An In atom (bonded to 5 O; to 6 O without the defect; 3.79 Å from the defect) at an O vacancy (charge +2; the missing O was bonded to 1 In and 2 Zn; nearest metals Zn at 2.1 Å, Zn at 2.1 Å, In at 2.5 Å, In at 3.4 Å and Zn at 3.5 Å) in a-InZnO (In:Zn = 1:1) was studied in r²SCAN (remark: not checked against measurements; a learned potential made the glass; without the cell's charged background, about 0.2 eV higher per unit of positive charge; with the core hole its sign may differ), where its In 1s binding energy shift in the initial-state approximation, relative to the In mean in the pristine film equals 0.07 eV and its defect-induced initial-state shift in the In 1s binding energy of the same atom equals -0.13 eV.
tetragonal (P4mm) BaTiO₃(001) sandwiched between short-circuited Pt(001) electrodes (17 cation planes thick, ending in TiO2, fcc Pt strained to fit the film, abrupt single-domain model, with Nb in place of all the outermost cations at its top interface, polarized toward the top interface, reached by spontaneous reversal from the opposite polarity, at the interface that the polarization points away from) was studied in r²SCAN+rVV10 (remark: not checked against measurements), where its distance between the film's outermost cation plane and the first electrode plane equals 2.17 angstrom, its rumpling of the electrode's first atomic plane equals 0.02 angstrom, its areal Bader charge density of the nearer half of the electrode equals 0.47 e/nm², its mean Bader charge on the outermost oxygen atoms of the film equals -1.14 e and its greatest out-of-plane protrusion of the film's O atoms past its interfacial cation layer equals 0.06 angstrom.